Computed values

Al2 H6 K2 O7 (space group Aea2, #41) by DFT-r2SCAN -> degree of cancellation of the positive thermal expansivity contribution by negative-γ phonon modes at T = 300 K (r2SCAN meta-GGA) 0.00 %